Calculated properties

r2SCAN predicts that a (101) film of CaCl<sub>2</sub> (approximately 14 Å thick, with Br on the outermost Cl sites) has a valence band maximum below the vacuum level of 7.2 eV. r²SCAN+rVV10 predicts that CsK2Br3 in P-3m1 has a hole effective mass m<sub>h</sub>* harmonically averaged over directions of 1.568 mₑ. PBEsol gives FrLiHgS<sub>2</sub> in #119 an E<sub>f</sub> of -0.9 eV per atom. SevenNet-l3i5 (machine-learned potential) predicts that Cr<sub>2</sub>CoB<sub>2</sub> in #127 has a lowest zone-center optical phonon frequency (negative if imaginary) of 161.2 cm-1. CAM-B3LYP predicts that Gd<sub>2</sub>Cl<sub>3</sub> in #12 (remark: doubtful) has a calculated max. energy gap near E<sub>F</sub> of 3.158 eV and a calculated highest occupied to lowest unoccupied eigenvalue gap of 3.158 eV. In the lab, it shows a band gap of 0.85 eV (from slope of log resistivity vs 1/T, resistivity versus temperature). HSE06 gives NiGe in #129 an electronic DOS in a window of about ±0.2 eV centered on the Fermi energy of 0.238 states/eV per atom and a Fermi velocity averaged over the Fermi surface of 7.962 10⁵ m/s. HSE06+D3 gives substitutional Se on the Sn site in 4H-SnS<sub>2</sub> (5.56% Se doping) a cell length a of 3.642 Å, an average of the 6 shortest interatomic distances from the doping site of 2.518 Å and a ΔV<sub>atom</sub>/V<sub>atom</sub> of -0.367 %. MACE-MPA-0 (machine-learned potential) gives Cu substituting for Ag in Mo5Ag2 in I4/mmm (1 in 10) a substitution energy E<sub>sub</sub> of 0.0 eV. HSE12 gives the (10-10) surface of TaNbN<sub>2</sub> in #189 (14.6 Å thick layer) an electronic DOS in a window of about ±0.2 eV centered on the Fermi energy of 0.147 states/eV per atom. vdW-DF2 gives Hf substituting for Ti in Zn2TiO4 in P4322 (1 in 4) a calculated max. energy gap near E<sub>F</sub> of 2.461 eV and a calculated highest occupied to lowest unoccupied eigenvalue gap of 2.461 eV. In experiments on undoped Zn2TiO4 (cubic inverse spinel, Fd-3m), the optical gap is 3.56 eV (direct Tauc plot, phase assigned within multiphase powder, diffuse reflectance Tauc plot). PBEsol gives substitutional Bi on the Ge site (4-fold site) in Ge<sub>3</sub>N<sub>4</sub> in #141 (1 out of 12) a substitution energy E<sub>sub</sub> of 3.7 eV. HSE06 gives substitutional Na on the Zr site in ZrTiSn in #129 (1 out of 8) a substitution energy E<sub>sub</sub> of 2.1 eV. r2SCAN gives the (110) surface of MgZr<sub>3</sub>Ti<sub>2</sub> in #123 (8.5 Å thick layer) an average nearest-neighbor distance of 2.894 Å, a slab thickness between the outermost nuclei of 6.500 Å and a minimum interatomic distance of 2.833 Å. SCAN predicts that ZrFe<sub>2</sub>Zn<sub>20</sub> in #227 has an electronic DOS in a window of about ±0.4 eV centered on the Fermi energy of 0.294 states/eV per atom. AM05 gives CsKRb<sub>2</sub>Ca<sub>4</sub>As<sub>4</sub> in #107 (remark: doubtful) a hole effective mass m<sub>h</sub>* harmonically averaged over directions of 1.279 mₑ. r²SCAN+D3(BJ) predicts that a sheet of Hf3TiS3Se5 in Pm (2 layers) has a hole effective mass m<sub>h</sub>* harmonically averaged over directions of 0.189 mₑ. r²SCAN+SOC gives a neutral B monovacancy (site 2 of 2) in MgTa<sub>3</sub>B<sub>8</sub> in #191 (supercell of 48 atoms) an electronic DOS in a window of about ±0.4 eV centered on the Fermi energy of 0.226 states/eV per atom. PBEsol+DMFT predicts that CoI<sub>3</sub> in #148 has a largest long-lived d-shell local moment in the paramagnetic state of 0.040 μB and a largest instantaneous d-electron local moment of 1.293 μB. optB88-vdW gives substitutional C on the S site in Y<sub>5</sub>SnS<sub>4</sub> in #87 (1 out of 12) an electronic DOS in a window of about ±0.4 eV centered on the Fermi energy of 0.338 states/eV per atom. HSE06 gives a neutral Rb-on-Au antisite defect in Rb<sub>5</sub>AuO<sub>2</sub>Po in #123 (36 atoms per supercell, pure elements as reference) an E<sub>f</sub> of 1.8 eV. HSEsol predicts that Ba2Cu4SnSb3 in P-4m2 has an electronic DOS in a window of about ±0.4 eV centered on the Fermi energy of 0.269 states/eV per atom. r2SCAN gives substitutional Ni on the Pd site (4-fold site) in Sr<sub>2</sub>Pd<sub>3</sub>ZnSi<sub>4</sub> in #21 (1 out of 9) an electronic DOS in a window of about ±0.4 eV centered on the Fermi energy of 0.392 states/eV per atom. LDA gives the (101) surface of Ag<sub>2</sub>CdI<sub>4</sub> in #121 (22.7 Å thick layer) a valence band maximum below the vacuum level of 6.2 eV. r2SCAN predicts that a neutral N monovacancy (site 6 of 8) in In<sub>4</sub>GaAl<sub>3</sub>N<sub>8</sub> in #8 (supercell of 32 atoms) (remark: doubtful) has a M<sub>tot</sub> per cell of 0.249 μB and a maximum atom-resolved spin moment of 0.028 μB.